lutetium bismuth oxide Lu2BiO2 (space group I4/mmm, No. 139) | a learned potential, quasi-harmonic to first order, on a structure that the potential relaxed and DFT didn't | axial thermal expansivity (1/c)(dc/dT) at 300 K from an ML potential 11.9 ×10⁻⁶ K⁻¹
ordered HfPtSn0.5Ge0.5 (space group R3m, No. 160) | a learned potential, quasi-harmonic to first order, on a structure that the potential relaxed and DFT didn't | axial thermal expansivity (1/c)(dc/dT) at 300 K from an ML potential 6.6 ×10⁻⁶ K⁻¹